a PtAg₂Cu₃(110) slab (Pmmm) (slab thickness = 4.4 Å) was studied in DFT-HSE06 (remark: doubtful), where its electron work function equals 4.84 eV.
Within DFT-HSE06, a (110) thin film of Ni₂CuSb (approximately 10 Å thick, with Ag on the outermost Cu sites) is found to have an electron work function of 4.56 eV.
a Ti₂NbPd₈(001) slab (C2/m) (slab thickness = 12.0 Å) was studied in DFT-r2SCAN, where its electron work function equals 4.02 eV.
Within DFT-HSE06, a layered perovskite distrontium ruthenate(001) slab (I4/mmm) (slab thickness = 19.0 Å) is found to have an electron work function of 2.97 eV.